First-principles data

Q: What does r²SCAN+rVV10 give for a 180° domain wall of (010) orientation in HfO₂ in its polar orthorhombic Pca2_1 structure (with the tetragonal pattern reversed and the polar layers in register, which is locally Pbca)?
A: The average bond length of Hf in the domain interior is 2.143 Å, the average bond length of Hf at the domain wall is 2.142 Å and the ⟨d(Hf)⟩, saddle point of wall motion is 2.132 Å.